DFT results

Formula  Space group  Case  Method  Remark  Result
sinoite (disilicon dinitride oxide)  -  V_{O}-Al_{Si} associate, charge +1, atom: Si with 3 N at 1.65 Å, 2.2 Å from the defect  r²SCAN  the vacancy's electrons may be shared out unevenly  QTAIM atomic charge of Si in the ground state 2.94 e; shift in the QTAIM atomic charge of Si from its value in the defect-free crystal -0.19 e
cubic nickel monoaluminide  #221  point defect Mn_{Ni}  r2SCAN + defect scattering theory  not checked against measurements; it's magnetic in only some functionals  residual resistivity increase per at.% of defects, dilute limit 8.23 μΩ cm per at.%